Simulation summary

- the reaction SiH3CH3* → CH3* + SiH3* on Si-terminated tetragonal MoSi2(112) precovered with 6.5 Br per nm², 1.24 nm² cell: r2SCAN+rVV10//rev-vdW-DF2 (remark: the same calculation in rev-vdW-DF2 missed its lab check on clean surfaces' barriers; the layer has a lower arrangement that the search missed; the surface itself rearranges; the layer rearranges into a higher form than its reference, and a lower one may exist) energy of the transition state relative to the gas-phase reactant 2.14 eV, energy of the transition state less that on the clean surface, both relative to the gas 1.21 eV
- amorphous mixed oxide of indium, gallium and zinc in the atomic proportions 2:3:1, In atom (bonded to 5 O; 3.97 Å from the defect) at interstitial H (charge +1; as a hydroxyl; nearest metals Ga at 2.4 Å, Ga at 2.5 Å, Ga at 2.6 Å, In at 2.8 Å and Zn at 2.8 Å): r2SCAN (remark: such values missed their lab check, which had only other elements; a learned potential made the glass) quadrupole coupling C_Q of ¹¹⁵In -271 MHz, field-gradient asymmetry η 0.68